Formula; Symmetry; Theory; Volume [Å³ per atom]
orthorhombic Co5V3; Cmmm; DFT-r2SCAN; 11.5
tetragonal AlAg4La5; P4/mmm; DFT-r2SCAN; 27.8